Computed values

* PdSn3 (Pmmn, #59), (001) biaxial strain, ε = -0.5%: MACE-MPA-0 (machine-learned potential) elastic strain energy 0.231 meV/atom, average in-plane normal stress (+ tensile, − compressive) -0.315 GPa